At the r2SCAN+rVV10 level, an O atom (in C5H13AlO; bonded to C and Al, and to Si of the surface) of reacted AlMe2(OiPr) (inserted into a surface Si-O bond) on dried amorphous SiO2, with strained, exposed Si and 1.4 free OH per nm² (coverage 0.69 per nm²) (remark: one small patch, and a learned potential made the glass; the surface is metastable, as it has a lower form; other products may be lower) shows a bond length O-C of 1.49 Å, a bond length O-Al of 1.97 Å, a bond length O-Si (to the surface) of 1.67 Å and a height above the adsorbate-free surface's top heavy atom of 0.0 Å.